Calculated properties

Formula & Symmetry & System & Theory & Result \\
\hline
InSe$_{2}$ & C2/m, no. 12 & - & r2SCAN+rVV10 & density 5.77 g/cm³; energy relative to competing phases 50 meV/atom; cohesive energy per atom 3.18 eV per atom \\
Rh2TiIn & I4/mmm & neutral Ti vacancy & r²SCAN & ΔM$_{tot}$ per vacancy 0.00 Bohr magnetons \\
OsGe$_{2}$ & C2/m, no. 12 & - & r2SCAN+rVV10 & average volume per atom 15.6 Å³/atom \\
Os$_{3}$Ga$_{2}$As$_{5}$ & I$\bar{4}$3m, no. 217 & - & G₀W₀@r2SCAN (with r2SCAN's spin-orbit coupling added) & calculated minimum direct band gap (G0W0+SOC) 0.99 eV; calculated E$_{g}$,dir − E$_{g}$ (G0W0+SOC) 0.42 eV \\
BiSc$_{3}$(BO$_{3}$)$_{4}$ & R3, no. 146 & (10$\bar{1}$1) slab & r²SCAN & γ$_{surf}$ 0.86 J m⁻² \\
Ta$_{4}$SiTe$_{4}$ & P4/m, no. 83 & - & r2SCAN+rVV10 & density 7.90 g/cm³; cohesive energy per atom 5.91 eV per atom; density of states at the Fermi level 0.094 per eV per atom \\
Mg$_{4}$Al$_{6}$O$_{12}$S & I$\bar{4}$3m, no. 217 & - & HSE & calculated band-gap energy 5.52 eV \\
TiVCoHg & P4/nmm & - & r²SCAN & incompressibility 125 GPa \\